According to r2SCAN+rVV10, a single Co atom adsorbed on the Ru(0001) surface at 1/4 ML C coverage (remark: the added element's arrangement is assumed) has a d_min(adatom–Ru) at the saddle point of the lowest-energy hopping path of 2.41 Å, a saddle-point height over the outermost atom of the clean surface, lowest-energy hopping path of 0.97 Å, a Bader charge at the transition state for the most favourable hop of 0.41 e and an absolute Hirshfeld spin moment of the adatom at the saddle point of the easiest hop of 2.16 Bohr magnetons.